compound & case & method & remark & reaction enthalpy at 298 K [eV] \\
\hline
reaction Rh(EtCp)(cod)(g) + 9/2 CH3OH(g) → Rh(s) + 15/2 C2H4(g) + 9/2 HCHO(g) & cod: 1,5-cyclooctadiene & ωB97M(2) with measured sublimation enthalpies & the same calculation in ωB97M-V missed its lab check & 7.41 \\
the reaction 1/2 [Cu(Me-amd)]2(g) + Zn(C2H5)2(g) → Cu(s) + Zn(Me-amd)(C2H5)(g) + 1/2 C2H4(g) + 1/2 C2H6(g) & Me-amd: N,N'-dimethylacetamidinate & ωB97M(2) with measured sublimation enthalpies & the same calculation in ωB97M-V missed its lab check & -0.59 \\
the reaction TiI4(g) + 3 SiH3CH3(g) → TiSi2(s) + SiI4(g) + 3 H2(g) + 3 CH4(g) & - & CCSD(T) with measured sublimation enthalpies and rev-vdW-DF2's formation energy of the solid & - & -1.36 \\
the reaction Co(acac)2(g) + 2 SiH4(g) → CoSi2(s) + 6/5 CH2CCCCH2(g) + 4 CO(g) + 43/5 H2(g) & acac: acetylacetonate & ωB97M(2) with measured sublimation enthalpies and rev-vdW-DF2's formation energy of the solid & the same calculation in ωB97M-V missed its lab check & 7.47 \\